Calculated properties

formula & theory & result \\
\hline
Cu–0.12% Ta with a grain size of 200 nm and Σ5(100) twist grain boundaries & PBE with saddles & solute content of the grain interiors 0.086 at%; energy of segregation -0.570 eV; log₁₀(τ/h) 4.12 \\
Ag–0.18 at.% Ca alloy (80 nm grain size, Σ5(310) GBs) & PBE segregation energy in McLean's isotherm & solute content of the grain interiors 0.016 at% \\
Cu–0.23% Zr with a grain size of 30 nm and Σ5(100) twist grain boundaries & PBE segregation energy in McLean's isotherm & solute content of the grain interiors 0.000 at% \\
Cu–0.105 at.% B alloy (120 nm grain size, Σ5(310) GBs) & PBE segregation energy in McLean's isotherm & solute content of the grain interiors 0.009 at% \\